Calculations on C diffusion along the bcc Nb Σ3[1-10](111) STGB with r²SCAN (remark: this method missed its lab check; a lower structure of the clean boundary exists) yield an activation energy including any defect formation (along [1-10]) of 1.34 eV, an activation energy including any defect formation (along [11-2]) of 1.39 eV, an activation energy in the easiest direction minus the bulk's of -0.05 eV and an activation energy in the easiest direction minus the bulk's, plus the segregation energy of -0.58 eV.

Calculations on Ir self-diffusion along the Σ5 (001) twist grain boundary in fcc Ir with RPBE (remark: the same calculation in r2SCAN missed its lab check) yield an activation energy including any defect formation (along [310]) of 2.07 eV and an activation energy including any defect formation (along [-130]) of 2.07 eV.

With RPBE, we obtain for W self-diffusion along the Σ17 (530)[001] symmetric tilt grain boundary in bcc W (remark: the same calculation in r2SCAN missed its lab check) an activation energy including any defect formation (along [001]) of 2.62 eV, an activation energy including any defect formation (along [3-50]) of 2.62 eV and an activation energy in the easiest direction minus the bulk's of -2.25 eV.

Calculations on Cu self-diffusion along the Σ17 (410)[001] symmetric tilt grain boundary in fcc Cu with GGA-PBEsol (remark: the same calculation in r2SCAN missed its lab check) yield an activation energy including any defect formation (along [001]) of 0.41 eV and an activation energy including any defect formation (along [1-40]) of 1.15 eV.